First-principles data

trigonal CoLi2O2 [P-3m1, trigonal]; r2SCAN+U; shear modulus: 64 GPa; Young's modulus E: 164 GPa
orthorhombic Ga6Mg5 [Cmmm, orthorhombic]; r2SCAN; shear modulus: 25 GPa; Young's modulus E: 65 GPa
rhombohedral Ga2HgSe2 [R-3m, rhombohedral]; r2SCAN+D4; shear modulus: 13 GPa; Young's modulus E: 33 GPa
monoclinic SnTeS [P21/c, monoclinic]; r2SCAN+rVV10; shear modulus: 8 GPa; Young's modulus E: 20 GPa
pyrochlore Ir2Bi2O7; r2SCAN; shear modulus: 90 GPa; Young's modulus E: 235 GPa
tetragonal Al6MoHf [P4/mmm, tetragonal]; r2SCAN; shear modulus: 98 GPa; Young's modulus E: 236 GPa
tetragonal Tc2Si [I4/mmm, tetragonal]; r2SCAN; shear modulus: 152 GPa; Young's modulus E: 389 GPa
orthorhombic ScAsTe [Pnma, orthorhombic]; r2SCAN; shear modulus: 47 GPa; Young's modulus E: 117 GPa
cubic Fe2Cu3CaSb2O12 [Pn-3, cubic]; r2SCAN+U; shear modulus: 103 GPa; Young's modulus E: 265 GPa
orthorhombic FeMnO3 [Ibca, orthorhombic]; r2SCAN+U; shear modulus: 81 GPa; Young's modulus E: 212 GPa
orthorhombic CaSr3O4 [Cmmm, orthorhombic]; r2SCAN+rVV10; shear modulus: 65 GPa; Young's modulus E: 160 GPa
trigonal SrCo2As2O8 [P-3, trigonal]; r2SCAN+U; shear modulus: 20 GPa; Young's modulus E: 56 GPa
monoclinic Zr4CN3 [C2/m, monoclinic]; r2SCAN; shear modulus: 167 GPa; Young's modulus E: 412 GPa
orthorhombic As2S5 [Fdd2, orthorhombic]; r2SCAN; shear modulus: 5 GPa; Young's modulus E: 12 GPa
hexagonal Ir3NdB2 [P6/mmm, hexagonal]; PBEsol; shear modulus: 95 GPa; Young's modulus E: 254 GPa
orthorhombic CuBiS2 [Pnma, orthorhombic]; r2SCAN; shear modulus: 26 GPa; Young's modulus E: 67 GPa
tetragonal CdAg2O4 [I41/a, tetragonal]; r2SCAN+U; shear modulus: 45 GPa; Young's modulus E: 121 GPa
monoclinic BiTlP2Se6 [P21/c, monoclinic]; r2SCAN+rVV10; shear modulus: 11 GPa; Young's modulus E: 30 GPa
beta-B2O3 [Cmc21]; r2SCAN; shear modulus: 171 GPa; Young's modulus E: 386 GPa; vs expt.: B2O3 (amorphous): Young's modulus = 17 GPa; B2O3 (amorphous, glass): shear modulus = 6.7 GPa (ultrasonic)
CaLaFeWO6 [P1]; r2SCAN+U; shear modulus: 56 GPa; Young's modulus E: 151 GPa
monoclinic GaAuTeS [Cc, monoclinic]; r2SCAN+rVV10; shear modulus: 16 GPa; Young's modulus E: 42 GPa
hexagonal Be2Zr3B4 [P-62m, hexagonal]; r2SCAN; shear modulus: 189 GPa; Young's modulus E: 428 GPa
CaCu3Ga2 [Cmmm]; r2SCAN; shear modulus: 49 GPa; Young's modulus E: 126 GPa
monoclinic Cd3RhLa [P21/m, monoclinic]; r2SCAN; shear modulus: 23 GPa; Young's modulus E: 61 GPa
rhombohedral Cu3Pt2 [R-3m, rhombohedral]; r2SCAN; shear modulus: 78 GPa; Young's modulus E: 209 GPa
tetragonal Al3Fe4Si [I4/mmm, tetragonal]; r2SCAN; shear modulus: 77 GPa; Young's modulus E: 185 GPa
tetragonal MnMg30CuO32 [P4/mmm, tetragonal]; r2SCAN+U; shear modulus: 115 GPa; Young's modulus E: 280 GPa
Fe2P-type Pt2Ge [P-62m]; r2SCAN; shear modulus: 33 GPa; Young's modulus E: 94 GPa
orthorhombic CrWV2 [Immm, orthorhombic]; r2SCAN; shear modulus: 58 GPa; Young's modulus E: 160 GPa
rhombohedral In3Y4 [R-3, rhombohedral]; r2SCAN; shear modulus: 28 GPa; Young's modulus E: 72 GPa
orthorhombic AlZnTa [Cmcm, orthorhombic]; r2SCAN; shear modulus: 120 GPa; Young's modulus E: 291 GPa
trigonal PdSrTeO6 [P312, trigonal]; r2SCAN+rVV10; shear modulus: 49 GPa; Young's modulus E: 128 GPa